[HSE06+D3(BJ)] 1T-vanadium ditelluride (P-3m1), (0001) biaxial strain, ε_∥ = -4.5%, ε_⊥ = 0: softest optical mode frequency at q = 0 (negative if unstable) = 53.51 cm⁻¹